First-principles data

compound	functional	remark	result
single Pb adatom on monolayer WS₂	DFT-PBEsol	the same calculation in r2SCAN+rVV10 missed its lab check on barriers	Ea for hopping along the fast-diffusion direction 0.200 eV
lone Ag adatom on F/Si(111) with every first-layer Si atom bearing one F	HSE06//r2SCAN+rVV10	the same calculation in r2SCAN+rVV10 missed its lab check on barriers; an idealized termination	Ea for hopping along the fast-diffusion direction 0.108 eV
single Zr atom adsorbed on Pd(100)	RPBE	the same calculation in r2SCAN+rVV10 missed its lab check on barriers; the program warned about an electronic state; the slab's magnetism may be an artefact	Ea for hopping along the fast-diffusion direction 1.192 eV; adatom–substrate atom exchange barrier 0.376 eV
a single Nb adatom on Ir(100)	DFT-PBEsol	the same calculation in r2SCAN+rVV10 missed its lab check on barriers	Ea for hopping along the fast-diffusion direction 1.290 eV; adatom–substrate atom exchange barrier 1.427 eV